DFT results

Within r2SCAN+D3(BJ), rhombohedral Al₄TeSeS₂ (R3m) (under an applied pressure of 1 GPa) (remark: without LO-TO splitting) is found to have a highest Γ-point phonon frequency of 477 cm-1.
Within hybrid DFT (HSE06), Li4AgAu3O4 (C2/m) (remark: without LO-TO splitting) is found to have a highest Γ-point phonon frequency of 540 cm-1.
Within DFT (r2SCAN), orthorhombic LaPd₂Pt₂Ag (Imm2) is found to have a mean atomic volume of 18.5 Å³/atom.
rhombohedral La₂RuLi₃ (R3̄m) was studied in DFT (PBEsol), where its heat of formation equals 0.03 eV atom⁻¹.
Within PET-OMat-S (machine-learned potential), monoclinic Sn₂As₂Te₅ (Cm) (fixed Sn₂Sb₂Te₅ cell) (remark: without LO-TO splitting) is found to have a highest Γ-point phonon frequency of 161 cm-1.
orthorhombic PNO₂F₆ (Cmmm) (under an applied pressure of 2 GPa) was studied in HSE06+D3, where its theoretical bandgap energy equals 5.50 eV.
L10 AuCu (P4/mmm) (+2% uniaxial strain along [100], other dimensions held) was studied in DFT (PBEsol) (remark: doubtful), where its strain-induced change in total energy equals 4.110 meV per atom.
Within rev-vdW-DF2, rhombohedral Ti₄ZrV₃C₄ (R3m) is found to have a density of states within about 0.4 eV of the Fermi energy of 0.801 states/eV per atom.
NbMo4Si (Amm2) was studied in PET-OMat-S (machine-learned potential), where its lowest zone-centre optic mode frequency (negative when imaginary) equals 88.46 cm-1.
BaGa2Te4 (P4/nbm) was studied in PET-OMAD-S (machine-learned potential), where its polycrystalline shear modulus in the Voigt-Reuss-Hill approximation equals 13.38 GPa, its E_VRH equals 33.60 GPa, its C11 equals 36.46 GPa, its C12 equals 14.79 GPa, its C13 equals 13.61 GPa and its C33 equals 51.81 GPa.
rhombohedral LaCuZn₂ (R3m) was studied in MACE-MPA-0 (machine-learned potential), where its heat of formation equals -0.26 eV atom⁻¹.
Within hybrid DFT (HSE06), orthorhombic AlBiO₄ (Cmcm) is found to have a theoretical smallest direct gap of 1.888 eV.
PdCu4As (F-43m) was studied in WC, where its heat of formation equals 0.06 eV atom⁻¹.
Within MS1, rhombohedral Y₂CS (R3m) (-1.5% isotropic strain within the (112̄0) plane) is found to have a theoretical bandgap energy of 0.64 eV.
Within r2SCAN+rVV10, hexagonal NbMoS₂Se₂ (P6̄m2) is found to have a lowest zone-centre optic mode frequency (negative when imaginary) of 24.94 cm-1.
tetragonal PbLaS₂F (P4/nmm) (fixed BaLaS₂F cell) was studied in HISS+SOC, where its theoretical smallest direct gap equals 1.742 eV.
Within MACE-MPA-0 (machine-learned potential), Au7Co (Fm-3m) (remark: not the ground state) is found to have a longitudinal sound velocity vl (polycrystalline) of 3.129 km s⁻¹, a S-wave velocity of the polycrystalline material of 1.191 km s⁻¹ and a θD from the mean sound velocity of 155.2 K.
CsTiO6Cl (P312) (+2.4% biaxial strain in the (0001) plane) was studied in r2SCAN-L, where its mean atomic volume equals 16.1 Å³/atom.
trigonal NbTaS₃Se (P3m1) was studied in r2SCAN-L, where its theoretical bandgap energy equals 0.00 eV.
theta-Al₂O₃ ([100] axis strained uniaxially by +2.4%) was studied in MS2, where its theoretical bandgap energy equals 5.05 eV. In the lab, unstrained Al2O3 (θ, C2/m) shows a band gap of 7.4 eV.
orthorhombic Ga₄AlSb₃As₂ (Imm2) was studied in MACE-MPA-0 (machine-learned potential), where its lowest zone-centre optic mode frequency (negative when imaginary) equals 46.22 cm-1.
monoclinic In₂Ga₂S₃Se (Cm) (biaxially strained by +3% in the (100) plane, cell otherwise fixed) was studied in r2SCAN+D3(BJ), where its average nearest-neighbor distance ⟨dNN⟩ equals 2.416 angstrom, its shortest Ga–X distance (X in the first shell) equals 2.331 angstrom and its first-shell Ga bond distance (max.) equals 2.627 angstrom.
Within MACE-MPA-0 (machine-learned potential), TiVPd8 (P4/m) is found to have a heat of formation of -0.36 eV atom⁻¹.
Within HSE06+D3, rhombohedral Hf₃Se₅Te (R3) is found to have a mean atomic volume of 26.5 Å³/atom.